AFQMC on cohesion (against r²SCAN+rVV10) gives rhombohedral cesium germanium bromide in R3m an AFQMC correction to E_coh of -0.06 eV/atom.
AFQMC on cohesion (against r²SCAN) gives monoclinic BeLiBO3 in P21 an AFQMC correction to E_coh of -0.04 eV/atom.
AFQMC on cohesion (against r²SCAN) predicts that cubic AgBa2NaH6 in Fm-3m has an AFQMC correction to E_coh of -0.06 eV/atom.
AFQMC on cohesion (against r²SCAN) gives tetragonal KPN2 in I-42d an AFQMC correction to E_coh of 0.02 eV/atom.
AFQMC on cohesion (against r²SCAN) predicts that cubic thallium chloride in Fm-3m has an AFQMC correction to E_coh of 0.16 eV/atom.
AFQMC on cohesion (against r²SCAN) gives tetragonal aluminum arsenate in I-4 an AFQMC correction to E_coh of 0.05 eV/atom.
AFQMC on cohesion (against r²SCAN) predicts that triclinic BeNaBO3 in P-1 has an AFQMC correction to E_coh of -0.06 eV/atom.
AFQMC on cohesion (against r²SCAN) predicts that α-lithium nitride has an AFQMC correction to E_coh of 0.05 eV/atom.